Calculated properties

wurtzite AlN (P63mc), Tc on Al's site, charge +2, spin 1, about C3v symmetry, nucleus: Tc with 4 N at 1.89 to 1.94 Å, part of the defect and with the most spin
functional: DD-PBE0 on HSE06 geometries
remark: not checked against measurements
quadrupole coupling eQVzz/h of ⁹⁹Tc: -1.13 MHz